{"compound": "hydroxylated monoclinic HfO2(-111) with terminal and bridging OH densities of 2.3 and 2.3 nm⁻² respectively", "system": "band of the rock of CH2 bonded to Al and C (mixed with the Al-O stretch of OH bonded to Al and Hf; bend of OH bonded to Al and Hf; the higher in wavenumber of 2 such; one mode per cell) at the reacting site after the step O-H* + AlEt3 → O-AlEt2* + C2H6, 1.3 nm² cell", "method": "DFT (PBEsol)", "remark": "not checked against measurements; the product may have lower forms; rough, from few k-points", "IR intensity per cell summed over both in-plane directions [km/mol]": 85}
{"compound": "aqueous-phase rupture of the Si–O linkage by H2O, facilitated by H3PO4, in zirconium silicate modeled as the cluster SiF3-OZr(OH)3", "system": "3 further explicit waters, etchant at 1 mol/L, an alternative to the lowest path found, associative path", "method": "PBE0-D3(BJ)/SMD//B3LYP-D4", "remark": "this method missed its lab check; the metal has fewer neighbors than in many solids, so may react far more easily than its film; the metal may hold too few waters; forms with a further bridge, which can be much lower, were left out", "maximum Gibbs energy rise from the reactants or any minimum to a later transition state at 25 °C [kJ/mol]": 55.4}
{"compound": "bare tetragonal SrTiO3(001), SrO-ended", "system": "ordered monolayer of the amine C8H19N (R-NH2 → RNH2*, R = octyl), 4.95 molecules per nm², 3 per cell", "method": "rev-vdW-DF2", "remark": "this kind of calculation missed its lab check", "molecular layer thickness, taken as the vertical distance from the uncoated surface's top atom to the layer's top atom, H not counted [Å]": 10.9}
{"compound": "Ge(111):H (1 H per top Ge)", "system": "etch step (*Ge)GeH3 + HF(g) → *GeH + GeH3F(g) (HF breaking the last Ge-Ge back bond), 1.25 nm² cell", "method": "HSE06-D3(BJ)//r2SCAN+rVV10 with a CCSD(T) cluster correction", "remark": "r2SCAN+rVV10 missed its lab check on barriers", "ΔE‡ relative to the adsorbed reactants [eV]": 2.12, "transition-state energy relative to the separated reactants [eV]": 1.98, "backward barrier from the surface-bound products [eV]": 1.98}